the reaction Al(N(CH3)2)2* → Al(N(CH3)2)* + N(CH3)2* on Al/Cu-terminated η2-CuAl(001) (axes b < c < a)
functional: rev-vdW-DF2
remark: this method puts whole depositions too far uphill
energy of reaction with all species adsorbed separately: 0.45 eV

reaction Ta(NH3)Cp2* → Ta(NH2)Cp2* + H* on N-terminated ε-TaN(10-11)
functional: RPBE//rev-vdW-DF2
remark: this method puts whole depositions too far uphill
energy of reaction with all species adsorbed separately: -1.84 eV

α-cristobalite SiO2(101) with 4.9 NH2 per nm², etch step (*O)3SiF + HCl(g) → (*O)2SiClF + *OH (HCl breaking the Si-O back bond), 1.63 nm² surface cell
functional: rev-vdW-DF2//r²SCAN+rVV10
remark: not checked against measurements; the surface is metastable, as it has a lower form
ΔE (separated reactants → product): 0.67 eV
E(product) − E(separated reactants) at the best site found: 0.09 eV

elementary step SiI2OH* → SiI2* + OH* over Mo/Si-terminated MoSi2(110) (tetragonal phase)
functional: optB88-vdW//rev-vdW-DF2
remark: not checked against measurements
energy of reaction with all species adsorbed separately: 0.55 eV